According to PBEsol ΔSCF on r²SCAN+rVV10 geometries, a surface Hf atom (bonded to 4 O and 2 F, and to N of the adsorbate; 1.1 Å below the adsorbate-free surface's top heavy atom) beside intact adsorbed N2 on surface-fluorinated monoclinic HfO₂(001) bearing 7.6 bridging fluorine atoms per square nanometer (0.95 nm⁻² coverage) (remark: its lab check passed, but had no case like this; one of several forms of this termination; the surface is metastable, as it has a lower form; less sure for a transition metal in a compound) has a Hf 4f7/2 CLS relative to the substrate component of 0.22 eV.
At the r²SCAN+rVV10 level, a 180° ferroelectric domain wall lying in the (11-20) plane of wurtzite Zn₀.₇₅₀Be₀.₂₅₀O (armchair-type inversion domain boundary, one disorder realization with 240 sites) (remark: not checked against measurements) shows a domain-wall energy of 237 mJ/m² and a mean Eb for domain wall motion by one step, wall kept flat of 178 mJ/m².
At the rev-vdW-DF2 level, the band of the torsion of OH bonded to Si (one mode per cell) at the reacting site before the step O-H* + SiMe3(NC4H8) → O-SiMe2(NC4H8)* + CH4 on a-SiO₂ terminated by OH at an areal density of 4.1 nm⁻² (A_cell = 1.5 nm²) (remark: such values missed their lab check in r2SCAN+rVV10; one small patch, and a learned potential made the glass; less sure, as it couples to atoms that were held) shows a harm. freq. of 544 1/cm.
At the HSE level, substitutional Mg on the In site complexed with substitutional Mg on the In site (MgIn–MgIn) in bixbyite In₂O₃ (charge -1, spin 1/2, on the In site with 6 O at a mean 2.18 Å and the In site with 6 O at a mean 2.19 Å, about C1 symmetry, nucleus: In with 5 O at 2.11 to 2.20 Å, 2.56 Å from the atom with the most spin) (remark: this charge is never the stable one; the isotropic part lacks core polarization) shows a ¹¹⁵In isotropic hyperfine constant of -223 MHz and an anisotropic ¹¹⁵In hyperfine interaction constant b (A∥ = a + 2b) of 1.88 MHz.
According to HSE, a Si vacancy with added 3 H near the interface of HfO2/SiO2 on Si(001) (interface 1 (SiO₂ on the upper Si(001) face), 3.0 Å into the Si) (remark: one site in one model; a nearby site is lower; a lower state of another sort isn't counted; not checked against measurements) has an energy released on binding 3 free H atoms at constant charge +1 of 9.40 eV, an energy released on binding 3 free H atoms at constant charge 0 of 9.28 eV, an energy released on binding 3 free H atoms at constant charge -1 of 8.97 eV, a binding energy of 3 H atoms with respect to free atoms, positive for bound, Fermi level at the Si valence-band edge of 9.40 eV and an energy gained on binding 3 isolated hydrogen atoms, Fermi level at mid-gap of Si of 9.28 eV.
At the PBEsol on HSE06 geometries level, interstitial Ir (Irᵢ) in GaN (charge +2, spin 1/2, about Cs symmetry, nucleus: Ga with 4 N at 1.92 to 1.96 Å, 5.45 Å from the atom with the most spin) (remark: this charge is never the stable one) shows a CQ(⁶⁹Ga) of -10.0 MHz and a local spin population from Voronoi analysis of 0.005 electrons.
According to LAK + Landauer transport, Ni substitutionals on Ti sites at the (113) TB in C54 TiSi₂ (solute coverage 1.4 nm⁻², axes a < b < c) (remark: the same calculation in r2SCAN missed its lab check on pure metals' clean boundaries; may not be converged) has a change in specific resistance relative to the clean grain boundary of 0.090 fΩ m², a specific resistance of 1.75 fΩ m², a mean electron reflection probability of 51.4 % and a Landauer conductance per unit area of 0.2939 ×10¹⁵ S/m².
According to HSE, interstitial Cr complexed with substitutional B (Crᵢ–B_Si) in Si (net spin moment: 4 μB for charge +1, 5 μB for charge 0) has a charge-state transition level (+/0) referenced to the VBM of 0.09 eV and a charge-state transition level (+/0) under the CBM of 1.05 eV.
At the HSE level, C on O's site next to La on Al's site in α-Al2O3 (R-3c) (charge +1, spin 1/2, about C1 symmetry, nucleus: Al with 5 O at 1.83 to 1.98 Å and 1 C at 2.26 Å, 2.26 Å from the atom with the most spin) (remark: this charge is never the stable one; the isotropic part lacks core polarization) shows a smallest-magnitude principal component of A(²⁷Al) of 60.1 MHz, a principal ²⁷Al hyperfine coupling of second-largest magnitude of 60.7 MHz and a ²⁷Al principal hyperfine constant Aii (largest in magnitude) of 84.9 MHz.
At the PBE0-D3(BJ)/SMD//B3LYP-D4 level, HF attack on a Ge(OH)-OGeOH cluster representing GeO with Ge–O bond rupture in aqueous medium (second alternative to the lowest reaction path found, via an associative mechanism, 3 extra explicit waters, c(etchant) = 1 mol/L) (remark: this method missed its lab check; rough, as a constrained structure stands in for a saddle) shows a maximum Gibbs energy rise from the reactants or any minimum to a later transition state at 25 °C of 28.3 kJ mol⁻¹.
At the GGA-PBEsol level, antipolar o-ZrO₂ (Pbca) with 3.12% of cation sites occupied by Y and 3.12% by V (σ = 0, single SQS configuration, Zr₃₀YVO₆₄) (remark: not checked against measurements) shows an E − E_Pca2_1 of -5.1 meV per formula unit.
At the r²SCAN ΔSCF on r²SCAN+rVV10 geometries level, a surface Ni atom (bonded to 9 Ni, and to Cl of the adsorbate; level with the adsorbate-free surface's top heavy atom; one of 3 alike) beside the adsorbed product of the step MoO2Cl2 → MoO2Cl* + Cl* on adsorbate-free Ni(111) (1.20 nm⁻² coverage) (remark: its lab check passed, but had no case like this; its calibration, in a metal, may not carry over; the product may have lower forms; about the mean of a spin-split line) shows a Ni 2p3/2 core-level binding energy (CLBE, Fermi-level reference, aligned to one measured peak) of 851.91 eV.
According to HSE, N_O near the Al₂O₃/Al₀.₂₅Ga₀.₇₅N(0001) interface (2.8 Å deep in a-Al₂O₃ on Ga-face Al₀.₂₅Ga₀.₇₅N (0001), interface 1, 4 Al neighbours) (remark: one site in one model) has a net spin moment of the cell at charge +3 of 0.00 μB, a nearest-neighbor distance of the N atom, to O, charge state +3 of 1.433 angstrom and a q_IAO(N), charge state +3 of -0.19 e.
According to LAK with a full core hole on r²SCAN geometries, an O atom (neighbours Zn at 1.92 Å (which has 4 O), In at 2.07 Å (4 O), In at 2.12 Å (4 O); 1.87 Å from the defect) at an O vacancy (charge +2; the missing O was bonded to 1 In, 1 Ga and 1 Zn; nearest metals Zn at 1.8 Å, In at 2.3 Å, Ga at 2.5 Å, Ga at 3.5 Å and In at 4.0 Å) in underdense amorphous InGaZnO₄ of density 5.24 g/cm³ (1 eV line broadening, absolute energy scale set by the measured peak of ZnO) (remark: such values missed their lab check; a learned potential made the glass; includes a lasting rearrangement of the glass) has an oxygen K-edge XAS onset (0.25 Mb cross-section threshold) of 531.45 eV, a center of mass of the O K-edge XAS spectrum between 528 and 548 eV of 538.17 eV, a photon energy of the 1st of 3 absorption maxima at the oxygen K edge of 532.9 eV, an O K-edge absorption peak energy (2nd of 3 peaks) of 535.8 eV and an energy of the 3rd of 3 absorption maxima at the oxygen K edge of 545.7 eV.
According to harmonic transition-state theory on RPBE//rev-vdW-DF2, the reaction Ir(EtCp)(cod)* → Ir(EtCp)* + cod* on Ir(211) precovered with 7.7 O per nm² (1.82 nm² cell, cod: 1,5-cyclooctadiene) (remark: may be too fast, as any rise to the separated fragments isn't counted) has a log10 of the forward rate coefficient in s⁻¹ at 200 °C of -3.6, a log10 of the forward rate coefficient in s⁻¹ at 300 °C of -0.5 and a log10 of the forward rate coefficient in s⁻¹ at 400 °C of 1.6.
At the HSE06 ΔSCF on r²SCAN+rVV10 geometries level, an F atom (bonded to Si of the surface; F-surface Si 1.58 Å) of reacted CF4 (split into CF2 (on N) and 2 × F (on Si)) on bare β-Si₃N₄ (0001) surface (0.67 nm⁻² coverage) (remark: not checked against measurements; the surface is metastable, as it has a lower form; other products may be lower) shows a F 1s XPS chemical shift referenced to the F atom bonded to C in the free CF₄ molecule of -4.48 eV.
At the DD-PBE0 level, an O vacancy in amorphous Ga-Zn oxide (Ga:Zn = 1:5) (150-atom sample no. 6) (remark: a learned potential made the glass; not checked against measurements; corrected for the glass's own relaxation) shows a minimax barrier for long-range diffusion starting at the lowest-energy site, charge state +2 of 1.65 eV.
According to r²SCAN+rVV10, polar orthorhombic Hf₀.₅Zr₀.₅O₂ (space group 29) with cation-site Gd at 12.5% and compensating O vacancies on 3.12% of the O sublattice ((001)-oriented film at -2% epitaxial strain, biaxial, one Hf₁₄Zr₁₄Gd₄O₆₂ special quasirandom structure, uniform switching through the Pbcm phase, oxygen ions passing through the cation planes) (remark: not checked against measurements) has a polarization reversal barrier of 176.0 meV per formula unit, a reaction energy of polarization switching, E_final − E_initial, without dopant rearrangement of 27.4 meV per formula unit and a Psp (half the switching charge along c) of 70.4 μC/cm2.
According to RPBE//rev-vdW-DF2, RuCl₂(CO)₃ on B-precovered Ru(0001) (23.9 B/nm²) (lateral cell area: 1.59 nm²) (remark: the same calculation in rev-vdW-DF2 missed its lab check on clean surfaces; an adsorbed state may be short-lived; the search may have missed a lower arrangement of the layer) has a chemisorption or physisorption energy (negative if bound) of -1.51 eV.
According to HSE06 ΔSCF on r²SCAN geometries, Mg on Ga's site next to S on As's site in zinc-blende GaAs (F-43m) (charge 0, atom: S with 3 Ga at 2.45 Å and 1 Mg at 2.49 Å, part of the defect) (remark: such values missed their lab check, which had only other elements; one k-point can split like atoms by about 0.3 eV) has a S 2p core-level binding energy shift relative to substitutional S on the As site in charge state +1 of -0.39 eV.
According to r²SCAN, an O atom (bonded to 3 Ga; 3.79 Å from the defect) at an O vacancy holding one H (charge +1; as H on metal; the missing O was bonded to 3 Ga; nearest metals Ga at 1.6 Å, Ga at 2.8 Å, Ga at 3.0 Å, Ga at 3.1 Å and Ga at 3.3 Å) in Ga₂O₃ (amorphous) (remark: not checked against measurements; a learned potential made the glass; without the cell's charged background, about 0.2 eV higher per unit of positive charge; with the core hole its sign may differ) has an initial-state oxygen 1s core-electron binding energy minus its mean value in the film without defects of -0.08 eV and an O 1s binding energy shift in the initial-state approximation, relative to the same atom without the defect of 0.16 eV.
According to LDA, polar orthorhombic ZrO₂ (space group Pca2₁) ((101) film, +1% biaxial strain, homogeneous switching via Pbcm with O crossing the cation planes) (remark: not checked against measurements) has a polarization reversal barrier of 151.5 meV per formula unit and a Psp (half the switching charge along c) of 67.5 μC/cm2.
At the RPBE ΔSCF on r²SCAN+rVV10 geometries level, a surface W atom (bonded to O and 10 W, and to O and Mo of the adsorbate; 1.2 Å below the adsorbate-free surface's top heavy atom) beside reacted MoO2Cl2 (split into ClMoO2 (on W) and Cl (on W)) on W(110) slab with a p(2×1) array of O adatoms in threefold-coordinated hollows (½ monolayer) (0.88 nm⁻² coverage) (remark: its lab check passed, but had no case like this; other products may be lower) shows a W 4f7/2 core-level binding energy (CLBE, Fermi-level reference, aligned to one measured peak) of 31.48 eV and a W 4f7/2 CLS relative to the substrate component of 0.09 eV.
According to r²SCAN on HSE06 geometries, substitutional Ir on the Ti site (IrTi) in tetragonal SrTiO₃ (I4/mcm, No. 140) (charge +2, spin 3/2, about C1 symmetry, nucleus: O with 1 Ir at 1.89 Å, 1 Ti at 2.12 Å and 2 Sr at 2.67 to 2.77 Å, 1.89 Å from the atom with the most spin, mean of 2 alike) (remark: some of the distortion may be the host's own) has a CQ(¹⁷O) of -4.94 MHz and a local spin population from Voronoi analysis of 0.229 electrons.